* HfCl4 on unpassivated amorphous Al2O3, 0.90 intact molecules per nm²: ωB97M-V//r2SCAN+rVV10 (remark: not checked against measurements; one small patch, and a learned potential made the glass; at best metastable, as a reacted form is lower in r2SCAN+rVV10) adsorbate binding energy Eb (more negative = stronger binding) -3.14 eV
* SiMe3Cl adsorbed on bare β-Si3N4(0001), 0.67 intact molecules per nm²: CCSD(T)-corrected RPA+rSE//r2SCAN+rVV10 (remark: not checked against measurements; the surface is metastable, as it has a lower form; at best metastable, as a reacted form is lower in r2SCAN+rVV10) adsorbate binding energy Eb (more negative = stronger binding) -1.21 eV
* SiH2(NEt2)2 adsorbed on bare C54-TiSi2(001), coverage 0.64 per nm², intact: r2SCAN+rVV10 (remark: not checked against measurements; partly dissociated, with a bond stretched by over 18%; the thin slab distorts; the surface is metastable, as it has a lower form) adsorbate binding energy Eb (more negative = stronger binding) -1.73 eV
* Ni(CH2CHCH2)2 surface species on a NiSi2(111) slab with silicon termination: RPBE//rev-vdW-DF2 (remark: the same calculation in rev-vdW-DF2 missed its lab check) adsorption energy ΔE_ads (exothermic negative) -1.52 eV, formation energy relative to Ni(s), CH4(g) and H2(g) 6.24 eV
* MgCp2 adsorbed on fluorinated monoclinic HfO2(001), with 7.6 bridging F per nm², coverage 0.95 per nm², intact: RPBE-D3//r2SCAN+rVV10 (remark: not checked against measurements; partly dissociated, with a bond stretched by over 18%; one of several forms of this termination; the surface is metastable, as it has a lower form) adsorbate binding energy Eb (more negative = stronger binding) -1.25 eV
* HfCl4 adsorbed on hydroxylated MgO(111), with 13.1 bridging OH per nm², 1.09 intact molecules per nm²: r2SCAN+rVV10 (remark: not checked against measurements) adsorbate binding energy Eb (more negative = stronger binding) -2.52 eV
* Ru(Me-amd)2(CO)2 adsorbed on Ru(0001), Me-amd: N,N'-dimethylacetamidinate: r2SCAN+rVV10//rev-vdW-DF2 (remark: the same calculation in rev-vdW-DF2 missed its lab check) adsorption energy ΔE_ads (exothermic negative) -4.30 eV, energy of formation from Ru(s), CH4(g), NH3(g), H2O(g) and H2(g) 10.62 eV
* atomic Cl adsorbed on α-cristobalite SiO2(101) with 4.9 Si-H per nm², coverage of 0.61 nm⁻²: rev-vdW-DF2//r2SCAN+rVV10 (remark: not checked against measurements; at best metastable, as a reacted form is lower in r2SCAN+rVV10) adsorbate binding energy Eb (more negative = stronger binding) -0.67 eV, adsorption energy per half Cl2 molecule consumed, free Cl2 as reference 0.75 eV
* BF3(ads) on Si0.5Ge0.5(100)-(2×1)-H, with two H per dimer, one on each atom, 0.82 intact molecules per nm²: rev-vdW-DF2//r2SCAN+rVV10 (remark: not checked against measurements; one random arrangement of the alloy) adsorbate binding energy Eb (more negative = stronger binding) -0.18 eV
* Al(C2H5)Cl2* on Al/Rh-terminated RhAl(110): RPBE//rev-vdW-DF2 (remark: the same calculation in rev-vdW-DF2 missed its lab check) adsorption energy ΔE_ads (exothermic negative) -0.75 eV, formation energy referenced to solid Al and gas-phase CH4, HCl and H2 -1.24 eV
* Ni(acac)2 adsorbed on Ni/Si-terminated NiSi(111) precovered with 2.6 Si per nm², 1.54 nm² cell, acac: acetylacetonate: r2SCAN+rVV10//rev-vdW-DF2 (remark: the same calculation in rev-vdW-DF2 missed its lab check on clean surfaces) adsorption energy ΔE_ads (exothermic negative) -2.38 eV
* AlCl3 adsorbed on hydroxylated bixbyite Y2O3(111) with 3.1 × 10¹⁴ bridging OH per cm², 0.52 intact molecules per nm²: HSE06-D3//r2SCAN+rVV10 (remark: not checked against measurements; counts from the monomer, though the vapour can be largely dimers) adsorbate binding energy Eb (more negative = stronger binding) -4.35 eV
* c-CH2CH2CH2CH2CH2CH2/Ir(111): r2SCAN+rVV10//rev-vdW-DF2 (remark: the same calculation in rev-vdW-DF2 missed its lab check) adsorption energy ΔE_ads (exothermic negative) -0.91 eV, reaction energy of formation from gaseous CH4 and gaseous H2 3.43 eV
* SiH2I2 adsorbed on Cl-terminated Si(100)-(2×1) with one Cl per dimer atom, 0.85 intact molecules per nm²: HSE06-D3//r2SCAN+rVV10 (remark: not checked against measurements; at best metastable, as a reacted form is lower in r2SCAN+rVV10) adsorbate binding energy Eb (more negative = stronger binding) -0.47 eV
* C2H4 adsorbed on Cu(111): rev-vdW-DF2 (remark: this method missed its lab check) adsorption energy ΔE_ads (exothermic negative) -0.43 eV, reaction energy of formation from gaseous CH4 and gaseous H2 1.93 eV
* AlF(ads) on Rh(111): rev-vdW-DF2 (remark: this method missed its lab check) adsorption energy ΔE_ads (exothermic negative) -3.17 eV, formation energy relative to Al(s), HF(g) and H2(g) -3.12 eV
* C2H5SH adsorbed on bare Mo(110), 0.89 intact molecules per nm²: RPA@PBEsol//r2SCAN+rVV10 (remark: not checked against measurements; at best metastable, as a reacted form is lower in r2SCAN+rVV10) adsorbate binding energy Eb (more negative = stronger binding) -1.52 eV
* CO2 adsorbed on the (110) facet of tetragonal-phase MoSi2 terminated by molybdenum and silicon: optB88-vdW//rev-vdW-DF2 (remark: the same calculation in rev-vdW-DF2 missed its lab check) adsorption energy ΔE_ads (exothermic negative) -0.94 eV, ΔE_form with H2O, CH4 and H2 gases as the energy reference 0.93 eV
* CH3CHCH2 surface species on a CoSi2(111) slab with silicon termination: r2SCAN+rVV10//rev-vdW-DF2 (remark: the same calculation in rev-vdW-DF2 missed its lab check) adsorption energy ΔE_ads (exothermic negative) -0.95 eV, reaction energy of formation from gaseous CH4 and gaseous H2 2.21 eV
* Al(N(CH3)2)2(acac) adsorbed on Al-terminated θ-CuAl2(001), acac: acetylacetonate: RPBE//rev-vdW-DF2 (remark: the same calculation in rev-vdW-DF2 missed its lab check) adsorption energy ΔE_ads (exothermic negative) -0.63 eV, energy of formation from Al(s), CH4(g), H2O(g), NH3(g) and H2(g) 8.24 eV
* PH3 adsorbed at the bare (110) facet of GaAs, 0.74 intact molecules per nm²: r2SCAN+rVV10 (remark: this method missed its lab check) adsorbate binding energy Eb (more negative = stronger binding) -0.82 eV
* acetylacetone (enol) adsorbed on bare wurtzite ZnO(10-10), 0.75 intact molecules per nm²: ωB97M-V//r2SCAN+rVV10 (remark: at best metastable, as a reacted form is lower in r2SCAN+rVV10) adsorbate binding energy Eb (more negative = stronger binding) -1.82 eV
* adsorbed Al(N(CH3)2)F2 on the Al-terminated (100) facet of RuAl: rev-vdW-DF2 (remark: this method missed its lab check) adsorption energy ΔE_ads (exothermic negative) -2.96 eV, energy of formation from Al(s), CH4(g), NH3(g), HF(g) and H2(g) -3.95 eV
* acetylacetone (enol) adsorbed on a free monolayer of h-BN, 0.74 intact molecules per nm²: ωB97M-V//r2SCAN+rVV10 (remark: not checked against measurements) adsorbate binding energy Eb (more negative = stronger binding) -0.63 eV